Calculated properties

At the ωB97X-D3(BJ) level, gaseous NbPhCl4⁺ (doublet, cation of: tetrachloro(phenyl)niobium) shows a net atomic charge of niobium in the Hirshfeld scheme of 0.76 e, a Hirshfeld population charge on the phenyl ligand of 0.47 e, a minimum Hirshfeld atomic charge q(Cl) of -0.09 e, a maximum Hirshfeld atomic charge q_max(Cl) of -0.04 e, a Hirshfeld ρs(Nb) of 0.04 and a Ph Hirshfeld spin population of 0.77.